First-principles data

[GGA-PBEsol] alpha-CaB2H8 (space group Fddd), neutral calcium self-interstitial, 44-atom supercell (remark: doubtful): total magnetic moment per cell = 0.443 μB, maximum local spin moment = 0.034 μB
[r²SCAN] GaAl3As4 (space group R3m), neutral As vacancy (site 8 of 8), 48-atom cell: total magnetic moment per cell = 1 μB, maximum local spin moment = 0.142 μB
[BEEF-vdW] Pb2FeNbO6 (lead iron niobium oxide) (space group I4/mmm), thallium incorporated on the lead sublattice, sublattice concentration 1/6 (remark: not the ground state; doubtful): total magnetic moment per cell = 13.04 μB
[r²SCAN] La3CrAlS7 (lanthanum chromium aluminum sulfide) (space group P63), neutral sulfur self-interstitial, 24-atom supercell: total magnetic moment per cell = 8 μB, maximum local spin moment = 3.447 μB
[LDA+U] BaCrSn2F8 (barium chromium tin fluoride) (space group P-1), indium incorporated on the tin sublattice, sublattice concentration 1/6: total magnetic moment per cell = 11 μB, maximum local spin moment = 3.680 μB
[rVV10] AlSe (space group P63mc), As substituting for Se (site 4 of 4), 1 in 24 (remark: doubtful): total magnetic moment per cell = 0.124 μB, maximum local spin moment = 0.024 μB
[optB86b-vdW] TaMnPt2 intermetallic (space group P4/mmm), hafnium incorporated on the tantalum sublattice, sublattice concentration 1/8: total magnetic moment per cell = 16.5 μB, maximum local spin moment = 2.499 μB
[PBEsol+SOC] CoC4N2H4Cl2, neutral vacant carbon site in a sheet, 26-atom supercell: total magnetic moment per cell = 5.998 μB, maximum local spin moment = 2.506 μB, maximum on-site orbital magnetic moment (absolute value) = 0.240 μB
[r²SCAN] Rb2MgMnF6 (rubidium magnesium manganese fluoride) (space group P4/mmm), silver incorporated on the magnesium sublattice, sublattice concentration 1/4 (remark: not the ground state): total magnetic moment per cell = 19 μB, maximum local spin moment = 4.132 μB
[GGA-PBEsol] chalcopyrite magnesium silicon phosphide, bismuth incorporated on the silicon sublattice, sublattice concentration 1/10 (remark: doubtful: the moment doesn't fit the electron count, so bands are partly filled on this k-mesh): total magnetic moment per cell = 0.764 μB, maximum local spin moment = 0.073 μB
[HSE] copper(II) molybdate-III, aluminum incorporated on the copper sublattice, sublattice concentration 1/4 (remark: not the ground state): total magnetic moment per cell = 2 μB
[v2-sregTM] ordered In0.2Ga0.2Al0.6N (space group Imm2), neutral vacant aluminum site (site 2 of 3), 50-atom supercell: total magnetic moment per cell = 2.995 μB, maximum local spin moment = 0.447 μB